DFT results

When zinc-blende GaSb (F-43m) is calculated with HSE06, the cell volume per atom is 28.9 Å^3/atom.
When In4AsP3 (Amm2) is calculated with derived from HSE06, and from the study of doping limits (r²SCAN, against HSE06's band edges), the separation of the n-type and p-type Fermi-level pinning energies is 2.50 eV.
When the (10-10) surface of InMo3Se3 (P6_3/m) is calculated with r²SCAN, the work function φ is 4.05 eV.
When Ag(SeO3)Br (P-1) is calculated with r²SCAN+rVV10, the E_ST(h⁺) is 0.07 eV and the ε_STH − ε_VBM is 0.36 eV.
When ZrTaO4 (P21/c) is calculated with HSE06, the maximum on-site magnetic moment is 0.35 Bohr magnetons, the magnetic polarization J is 0.00 T and the lowest energy among non-FM spin configurations, referenced to FM is -20 meV per magnetic atom.
We ran r²SCAN on the (3 1 1) surface of C15 HfW2 (Fd-3m) (remark: on (311), with the saddle 0.87 eV below the gas) and found that its E_a(H2O(g) dissociative adsorption, r2SCAN) is 0.00 eV.
We ran the study of a molecule's splitting in DFT (r²SCAN, on a path from the gas that only a learned potential relaxed) on the (0 1 1) surface of La3Pt4Al4 (Immm) (remark: on (011)) and found that its E_a(H2S(g) dissociative adsorption, r2SCAN) is 0.00 eV.
When the (1 0 0) surface of NaBa4Al2B8O18Cl3 (P4_2nm) is calculated with r²SCAN, the γ_surf is 0.86 J m-2.
When Sc3SbTe3 (I4_132) is calculated with r²SCAN+rVV10, the cell volume per atom is 28.4 Å^3/atom.
We ran r²SCAN+rVV10 on Sc3SeS2 (Immm) and found that its calculated E_g is 0.00 eV.
We ran HSE06 on InAsSe (Pnma) and found that its calculated lowest direct bandgap is 1.33 eV and its calculated SOC-corrected band gap is 1.31 eV.
When ilmenite sodium bismuthate is calculated with optB86b-vdW, the ΔH_f is -1.28 eV per atom.